Computed values

We ran r2SCAN+SOC on a Pd substitutional on Rh in intermetallic BaRh$_{2}$In$_{9}$ (P6/mmm, #191) (1/4 substitution) and found that its D(E) averaged from about 0.4 eV below to about 0.4 eV above E$_{F}$ is 0.308 states/eV per atom. When a neutral vacant Pt site (site 2 of 4) in ordered PtS$_{0.5}$Se$_{0.75}$Te$_{0.75}$ (Pm, #6) (24-atom host supercell) is calculated with rev-vdW-DF2, the D(E) averaged from about 0.4 eV below to about 0.4 eV above E$_{F}$ is 0.348 states/eV per atom. When a Pd substitutional on Ti in L12 Al$_{3}$Ti (Pm$\bar{3}$m, #221) (1/8 substitution) is calculated with r2SCAN+rVV10, the D(E) averaged from about 0.4 eV below to about 0.4 eV above E$_{F}$ is 0.436 states/eV per atom. When a neutral vacant Co site (next to 4 Co, 4 Ir and 4 Ru) in intermetallic TaRu$_{3}$IrCo$_{3}$ (P$\bar{4}$m2, #115) (32-atom host supercell) is calculated with PBEsol, the D(E) averaged from about 0.4 eV below to about 0.4 eV above E$_{F}$ is 1.163 states/eV per atom. When a neutral Nb-on-Pd antisite in NbFe2Pd (P4/mmm) (32-atom cell) is calculated with BEEF-vdW, the D(E) averaged from about 0.4 eV below to about 0.4 eV above E$_{F}$ is 0.910 states/eV per atom, the spin polarization P close to the Fermi level is -55.08 %, the total spin magnetic moment of the cell is 23.17 μB and the largest atomic spin magnetic moment is 1.894 μB. When Ba2LaRuS6 (Fm-3m) is calculated with HSE06 (remark: not the ground state), the D(E) averaged from about 0.4 eV below to about 0.4 eV above E$_{F}$ is 0.253 states/eV per atom, the spin polarization P close to the Fermi level is -79.97 % and the largest atomic spin magnetic moment is 1.803 μB. We ran LDA on TiCrN (P4/nmm) and found that its D(E) averaged from about 0.4 eV below to about 0.4 eV above E$_{F}$ is 0.552 states/eV per atom. We ran optB88-vdW on Ca2ScPd3As4 (P-4m2) and found that its D(E) averaged from about 0.4 eV below to about 0.4 eV above E$_{F}$ is 0.383 states/eV per atom. We ran PBEsol on a Ni substitutional on Pt in intermetallic Y$_{2}$Pt (Pnma, #62) (1/8 substitution) and found that its D(E) averaged from about 0.4 eV below to about 0.4 eV above E$_{F}$ is 0.935 states/eV per atom. We ran r2SCAN+SOC on a Sn substitutional on Cu in calcium copper oxide CaCuO$_{2}$ (P4/mmm, #123) (Sn doping level: 12.5%) and found that its D(E) averaged from about 0.4 eV below to about 0.4 eV above E$_{F}$ is 0.113 states/eV per atom. When a neutral W-on-Ir antisite (site 3 of 4) in W2Ir9Pt (P4/mmm) (48-atom cell) is calculated with PBEsol, the D(E) averaged from about 0.4 eV below to about 0.4 eV above E$_{F}$ is 0.693 states/eV per atom. We ran r2SCAN+D3(BJ)-ATM on a neutral vacant Al site (site 3 of 3) in intermetallic InAl$_{5}$ (P4/mmm, #123) (54-atom host supercell) (remark: doubtful) and found that its D(E) averaged from about 0.4 eV below to about 0.4 eV above E$_{F}$ is 0.349 states/eV per atom. We ran rev-vdW-DF2 on SnGe$_{4}$C (Cm, #8) and found that its D(E) averaged from about 0.4 eV below to about 0.4 eV above E$_{F}$ is 0.125 states/eV per atom. We ran r2SCAN on intermetallic Mg$_{5}$La$_{6}$Ag (Cmmm, #65) and found that its D(E) averaged from about 0.4 eV below to about 0.4 eV above E$_{F}$ is 0.983 states/eV per atom. When Al$_{2}$Hf$_{8}$C$_{3}$N$_{3}$ (P$\bar{3}$m1, #164) is calculated with TM, the D(E) averaged from about 0.4 eV below to about 0.4 eV above E$_{F}$ is 0.253 states/eV per atom. We ran MGGAC on a Sc substitutional on Ta (site 2 of 2) in tantalum niobium tungsten sulfide Ta$_{2}$NbWS$_{8}$ (P3m1, #156) (1/6 substitution) and found that its D(E) averaged from about 0.4 eV below to about 0.4 eV above E$_{F}$ is 0.459 states/eV per atom.